Computed values

- Zr4Ti4Cu3Ag (space group Cm, monoclinic): PET-OMat-S (machine-learned potential) energy of formation -0.09 eV per atom
- BaCuGa2 (space group Cmcm, orthorhombic): r2SCAN+D3(BJ)-ATM energy of formation -0.41 eV per atom
- Rb2AgNbS4 (space group Fddd, orthorhombic): r2SCAN+SOC (remark: doubtful: it includes the strain energy of another functional's geometry) energy of formation -1.23 eV per atom
- BiRhBr6 (space group C2, monoclinic): TM (remark: doubtful: it includes the strain energy of another functional's geometry) energy of formation -0.77 eV per atom